Calculations on an In atom (bonded to 6 O at 2.12 to 2.23 Å) (the lower in coupling of 2 such) in amorphous In2O3 (defect-free, quenched sample 6) with r2SCAN with semicore states (remark: such values missed their lab check, which had only other elements; a learned potential made the glass; the sign means little, as η is near 1) yield a C_Q (e²qQ/h) of ¹¹⁵In of -140 MHz.

Calculations on an In atom (bonded to 5 O; to 6 O without the defect; 2.46 Å from the defect) at an O vacancy holding one H (charge +1; as H on metal; the missing O was bonded to 2 In, 1 Ga and 1 Zn; nearest metals Ga at 1.8 Å, Zn at 2.1 Å, In at 2.2 Å, In at 2.5 Å and In at 3.4 Å) in amorphous In-Ga-Zn oxide (In:Ga:Zn = 3:2:1) with HSE06 on r2SCAN geometries (remark: such values missed their lab check, which had only other elements; a learned potential made the glass) yield a C_Q (e²qQ/h) of ¹¹⁵In of -235 MHz.

Calculations on an In atom (bonded to 5 O; 2.78 Å from the defect) at interstitial H (charge +1; as a hydroxyl; nearest metals Ga at 2.4 Å, Ga at 2.7 Å, In at 2.8 Å, In at 2.8 Å and In at 2.8 Å) in amorphous oxide of In and Ga in the atomic ratio 1:1 with r2SCAN meta-GGA (remark: such values missed their lab check, which had only other elements; a learned potential made the glass) yield a C_Q (e²qQ/h) of ¹¹⁵In of 173 MHz and an EFG asymmetry parameter η of 0.46.

Calculations on an In atom (bonded to 6 O; 3.71 Å from the defect) at an O vacancy holding one H (charge -1; as H on metal; the missing O was bonded to 2 In and 1 Zn; nearest metals In at 1.4 Å, In at 2.0 Å, Zn at 3.1 Å, Zn at 3.2 Å and In at 3.7 Å) in amorphous oxide of In and Zn in the atomic ratio 2:1 with LAK on r2SCAN geometries (remark: such values missed their lab check, which had only other elements; a learned potential made the glass; metals trap two of the electrons, and in HSE06 such forms are almost never as stable as charge +1; includes a lasting rearrangement of the glass) yield a C_Q (e²qQ/h) of ¹¹⁵In of 202 MHz.